Computed values

Within phonons alone in r²SCAN, at 300 K, Zr6PtBi2 [P-62m] is found to have a r2SCAN electron mean free path at room temperature of 4.2 nm.
Within phonons alone in r²SCAN, at 300 K, YbGaAl intermetallic [P63mc] is found to have a r2SCAN electron mean free path at room temperature of 24.2 nm.
the calcium rhodium hydride Ca4Rh3H12 [Im-3m] was studied in phonons alone in r²SCAN, at 300 K, where its r2SCAN electron mean free path at room temperature equals 54.2 nm.
Lu2OsAu [Fm-3m] was studied in phonons alone in r²SCAN, at 300 K, where its r2SCAN electron mean free path at room temperature equals 15.4 nm.
Within phonons alone in r²SCAN, at 300 K, the protactinium arsenide PaAs2 [P4/nmm] is found to have a r2SCAN electron mean free path at room temperature of 6.2 nm.
Within phonons alone in r²SCAN, at 300 K, CaNiAl4 intermetallic [Cmcm] is found to have a r2SCAN electron mean free path at room temperature of 12.0 nm.
CaPd3 intermetallic [Pm-3m] was studied in phonons alone in r²SCAN, at 300 K, where its r2SCAN electron mean free path at room temperature equals 16.6 nm.
SrTlSn intermetallic [P63mc] was studied in phonons alone in r²SCAN, at 300 K, where its r2SCAN electron mean free path at room temperature equals 5.2 nm.
Within phonons alone in r²SCAN, at 300 K, Rh2IrZnAl2 intermetallic [P-3m1] is found to have a r2SCAN electron mean free path at room temperature of 56.7 nm.
the lithium magnesium silicide Li5MgSi2 [P-4m2] was studied in phonons alone in r²SCAN, at 300 K, where its r2SCAN electron mean free path at room temperature equals 12.2 nm.
Within phonons alone in r²SCAN, at 300 K, NaLiAu [Fmmm] is found to have a r2SCAN electron mean free path at room temperature of 21.6 nm.
Within phonons alone in r²SCAN, at 300 K, the calcium ruthenium arsenide CaRu2As2 [I4/mmm] is found to have a r2SCAN electron mean free path at room temperature of 9.7 nm.
Within phonons alone in r²SCAN, at 300 K, LiMgPdAl intermetallic [P4/nmm] is found to have a r2SCAN electron mean free path at room temperature of 15.7 nm.
D019 Ni3Sn was studied in phonons alone in r²SCAN, at 300 K, where its r2SCAN electron mean free path at room temperature equals 12.5 nm.
SrIr2GeSi [I4mm] was studied in phonons alone in r²SCAN, at 300 K, where its r2SCAN electron mean free path at room temperature equals 13.5 nm.
Within phonons alone in r²SCAN, at 300 K, SrLaPt2Sb2 [P-3m1] is found to have a r2SCAN electron mean free path at room temperature of 12.3 nm.